Sn2PbSi [I-42d], +1% uniaxial strain along [110] | MACE-MPA-0 (machine-learned potential) | E(ε) − E(0) 0.219 meV/atom | uniaxial stress (tension positive) 0.213 GPa
In3Al2P3Sb2 [R3m], +2.25% shear strain between [11-20] and [0001] | DFT (PBEsol) | E(ε) − E(0) 1.050 meV/atom | shear stress 0.562 GPa
LiSc2TaO6 [R3], +1.5% biaxial strain in the (0001) plane | WC | E(ε) − E(0) 4.915 meV/atom | mean in-plane normal stress in the tension-positive convention 4.595 GPa
CdZn3Te4 [R3m], +4.5% uniaxial strain along [11-20], other dimensions held | bond-order (force field) | E(ε) − E(0) 11.88 meV/atom | uniaxial stress (tension positive) 2.948 GPa
yttrium lutetium vanadium selenide (YLuV2Se8) [I-4], +1.5% biaxial strain in the (001) plane | TM | E(ε) − E(0) 3.449 meV/atom | mean in-plane normal stress in the tension-positive convention 1.489 GPa
barium bismuth tantalum oxide (Ba2BiTaO6) [C2/m], +3% biaxial strain in the (100) plane, other dimensions held | DFT (r2SCAN) | E(ε) − E(0) 27.40 meV/atom | mean in-plane normal stress in the tension-positive convention 8.555 GPa
NaHS [I4/m], +2.4% biaxial strain in the (001) plane, other dimensions held | DFT (PBEsol) | E(ε) − E(0) 2.924 meV/atom | mean in-plane normal stress in the tension-positive convention 1.083 GPa
ZnTa2O6 [P42/mnm], -3% uniaxial strain along [001] | DFT (r2SCAN) | E(ε) − E(0) 9.958 meV/atom | uniaxial stress (tension positive) -9.371 GPa
zincblende GaN, +1% biaxial strain in the (110) plane | optB88-vdW | E(ε) − E(0) 2.736 meV/atom | mean in-plane normal stress in the tension-positive convention 3.791 GPa
thortveitite (Sc2Si2O7) [C2/m], +1.5% biaxial strain in the (100) plane | mBEEF | E(ε) − E(0) 4.137 meV/atom | mean in-plane normal stress in the tension-positive convention 3.855 GPa
Ca3PBr3 [Pm-3m], -1% uniaxial strain along [001] | DFT (LDA) | E(ε) − E(0) 0.919 meV/atom | uniaxial stress (tension positive) -1.129 GPa
CsY2TlSe4 [P-6m2], +0.5% uniaxial strain along [0001] | MS-B86bl | E(ε) − E(0) 0.141 meV/atom | uniaxial stress (tension positive) 0.259 GPa
Sc3NiCu2 [Cmmm], +3% biaxial strain in the (001) plane | DFT (PBEsol) (remark: doubtful) | E(ε) − E(0) 12.62 meV/atom
zincblende BeS [F-43m], -1% biaxial strain in the (111) plane | r2SCAN+D3(BJ) | E(ε) − E(0) 2.517 meV/atom | mean in-plane normal stress in the tension-positive convention -2.559 GPa
tetragonal scheelite BiVO4, +2% uniaxial strain along [001], other dimensions held | r2SCAN+D3(BJ) | E(ε) − E(0) 2.864 meV/atom | uniaxial stress (tension positive) 3.547 GPa
SiSSe [Ima2], +2% biaxial strain in the (010) plane | r2SCAN+rVV10 (remark: doubtful: it relaxed to a cell whose proportions differ from the given one's by over 8%) | E(ε) − E(0) 3.510 meV/atom | mean in-plane normal stress in the tension-positive convention 1.068 GPa
intermetallic Mg2La2Pd [I4/mmm], +3% biaxial strain in the (001) plane | BEEF-vdW | E(ε) − E(0) 8.481 meV/atom | mean in-plane normal stress in the tension-positive convention 1.383 GPa
ordered Mg0.5Hg0.5S [R-3m], -0.5% biaxial strain in the (0001) plane | SCAN+rVV10 | E(ε) − E(0) 0.382 meV/atom | mean in-plane normal stress in the tension-positive convention -0.394 GPa
Ba6Se3TeS2 [C2/m], -3% biaxial strain in the (001) plane | DFT (PBEsol) | E(ε) − E(0) 17.08 meV/atom | mean in-plane normal stress in the tension-positive convention -2.720 GPa
Pd4PtAg4 [I4/mmm], -1% uniaxial strain along [001] | EAM (force field) | E(ε) − E(0) 0.349 meV/atom | uniaxial stress (tension positive) -0.715 GPa
ordered Mg0.5Zn0.5S [R3m], -4.5% biaxial strain in the (0001) plane | TM | E(ε) − E(0) 35.17 meV/atom | mean in-plane normal stress in the tension-positive convention -6.149 GPa
cadmium sulfide (CdS) [R3m], +2.25% biaxial strain in the (0001) plane | Stillinger-Weber (force field) | E(ε) − E(0) 10.35 meV/atom | mean in-plane normal stress in the tension-positive convention 2.897 GPa
bismuth tungsten oxide (Bi2WO6) [Aea2], -1.5% uniaxial strain along [010] | DFT (r2SCAN) | E(ε) − E(0) 0.841 meV/atom | uniaxial stress (tension positive) -1.275 GPa
ordered Sc0.75Al0.25N [I4/mmm], +1% biaxial strain in the (001) plane, other dimensions held | SevenNet-l3i5 (machine-learned potential) | E(ε) − E(0) 3.188 meV/atom | mean in-plane normal stress in the tension-positive convention 4.567 GPa